First-principles data

Formula; Symmetry; Case; Functional; Calculated band gap [eV]
WMoS3Se; P3m1, no. 156; under 1 GPa; rev-vdW-DF2; 0.70
CoCuW2P4; P-3m1, no. 164; -; LDA (VWN); 0.00